Computed values

formula & space group & case & theory & remark & change in relaxed work of separation per Bi atom (bulk-to-surface segregation energy, negative if embrittling) [eV] & relative change in relaxed cleavage energy compared with the pristine crystal [%] \\
\hline
Rh & #225 & cleavage through a sheet of Bi on Rh sites in the (111) plane, 1 Bi per 4 primitive in-plane unit cells (planar density 4.0 × 10¹⁴ cm⁻²), electrically neutral cell, fracture plane between layers initially 2.19 Å apart & r²SCAN+rVV10 on r²SCAN geometries & the same calculation in r2SCAN missed its lab check & -2.45 & -29.5 \\